DFT results

Compound; Symmetry; Method; Permittivity at 633 nm (ε1); Permittivity at 633 nm (ε2)
FeCr2V3; P4/mmm; DFT (r2SCAN); 9.4; 25
Y5PdAl4; P4/mmm; DFT (r2SCAN); -1.9; 27
AgZr3; Pm-3n; DFT (r2SCAN); -13; 23
GaCu2CaGe; Imm2; DFT (r2SCAN); 2.0; 14
AgPdNi; P4/nmm; DFT (r2SCAN); -10; 16
TaSrO3; Pnma; DFT (r2SCAN); -1.8; 0.41
ordered AgTe0.5Se0.5; Cm; r²SCAN+rVV10; 9.0; 7.2
GaSc6S4; Cmcm; DFT (r2SCAN); -4.9; 13
AuCuO2; C2/m; DFT (r2SCAN); -0.32; 8.6
Au4Ba3P2; C2/m; r²SCAN+rVV10; 6.6; 11
Ga3ZnLa3Ge2; P-62m; DFT (r2SCAN); 5.9; 29
In2Pd3Y; P-3m1; DFT (r2SCAN); -6.5; 8.6